Calculated properties

Zn₃Ta (P4/mmm), W-for-Ta substitution (WTa), sublattice concentration 1/8 by r²SCAN (remark: doubtful: it includes the strain energy of another functional's geometry) => energy of substitution 1.0 eV
Cu₄Y₃Si₄ (C2/m), Zn-for-Cu substitution (ZnCu), sublattice concentration 1/12 by r²SCAN => energy of substitution 0.1 eV
Ba₂As (I4/mmm), Sn-for-As substitution (SnAs), sublattice concentration 1/10 by GGA-PBEsol => energy of substitution 1.1 eV
AuCaP (P6₃/mmc), Sn-for-P substitution (SnP), sublattice concentration 1/8 by LDA (remark: doubtful: it includes the strain energy of another functional's geometry) => energy of substitution 1.1 eV
2H-tungsten disulphide, Ge-for-S substitution (GeS), sublattice concentration 1/16 by BEEF-vdW (remark: doubtful: it relaxed to a cell whose proportions differ from the given one's by over 8%) => energy of substitution 3.4 eV
HfCo3Al2 (P-3m1), Zn substituting for Co (next to 4 Al and 4 Hf), 1 in 18 by GGA-PBEsol => energy of substitution 1.0 eV
ordered Mg₀.₄Cd₀.₄Zn₀.₂S (Imm2), Te-for-S substitution (TeS) (site 5 of 5), sublattice concentration 1/15 by HSE (remark: doubtful: it includes the strain energy of another functional's geometry) => energy of substitution 1.1 eV
Sc₅GeTe₅ (P1̄), I-for-Te substitution (ITe) (site 3 of 3), sublattice concentration 1/15 by r²SCAN+SOC (remark: doubtful: it includes the strain energy of another functional's geometry) => energy of substitution 0.5 eV
chalcopyrite zinc tin phosphide (I4̄2d), Lu-for-Sn substitution (LuSn), sublattice concentration 1/10 by MS0 (remark: doubtful: it includes the strain energy of another functional's geometry) => energy of substitution -0.7 eV
M'-yttrium tantalate, Cd-for-Y substitution (CdY), sublattice concentration 1/4 by GGA-PBEsol => energy of substitution 9.0 eV
SrNiCuZn (R3m), Mn substituting for Ni, 1 in 8 by r²SCAN => energy of substitution 0.6 eV
ordered HgS₀.₁Se₀.₁Te₀.₈ (P1), Sb-for-Te substitution (SbTe) (site 7 of 8), sublattice concentration 1/16 by r²SCAN => energy of substitution 0.9 eV